DFT results

When Te16SeO47 (space group C2) is calculated with r2SCANh, the computed E_g is 0.76 eV.
When In2Ge2O7 (space group Fd-3m) is calculated with DFT (r2SCAN), the computed E_g^dir is 2.13 eV. In the lab, In2Ge2O7 (C2/m) shows a band gap of 4.43 eV.
We ran G0W0 from r2SCAN (with r2SCAN's spin-orbit coupling added) on InBrF2 (space group Imma) and found that its computed minimum direct band gap (G0W0+SOC) is 3.12 eV and its computed E_g,dir − E_g (G0W0+SOC) is 0.02 eV.
When the (100) facet of Mg3CdO4 (space group I4/mmm) is calculated with DFT (r2SCAN), the ionisation energy is 4.22 eV.
When Ba2Sb2O7 (space group Imma) is calculated with hybrid DFT (HSE06), the computed E_g is 2.86 eV.
When CsPdCu4AuP2 (space group P4/mmm) is calculated with DFT (r2SCAN), the volume is 19.1 Å3/atom.
When Sn5Sb2Te2 (space group P-3m1) is calculated with r2SCAN+rVV10, the magnetic moment is 0.00 μB/atom.
When LiIn4Al3As6Te2 (space group P-4m2) is calculated with r2SCAN+rVV10, the B_0 is 53 GPa.
We ran DFT (r2SCAN) on the (010) facet of Lu5CdSc5SiO18 (space group Pc) and found that its γ_surf is 1.64 J m-2.
We ran DFT (r2SCAN) on ZnHfO3 (space group R3c) and found that its density is 8.40 g/cm^3, its E_hull (compound itself excluded from the hull) is 70 meV/atom and its cohesive energy is 6.14 eV per atom.
When Sr3SnSe3S (space group R3m) is calculated with DFT (r2SCAN), the optical dielectric constant calculated with r2SCAN is 7.55.
When the (110) facet of Ag3TaTe4 (space group I-42m) is calculated with DFT (r2SCAN), the γ_surf is 0.18 J m-2.
We ran DFT (r2SCAN) on Na4Pt4Al5 (space group I4/mmm) and found that its magnetic moment is 0.00 μB/atom.
We ran DFT (r2SCAN) on the (001) facet of Hf5TiC6 (space group P4/mmm) (remark: on the first side of (001), N next to Hf, H to C) and found that its r2SCAN final-state (FS) energy of NH3 split into neighbouring adsorbates is -0.36 eV.
When MgZnSiO4 (space group Imma) is calculated with r2SCAN+U, scaled to measurement, the Mn²⁺ emission energy (r2SCAN+U) is 1.67 eV.
We ran DFT (r2SCAN) on the (0001) surface of V2Pd2N (space group R-3m) and found that its γ_surf is 1.22 J m-2.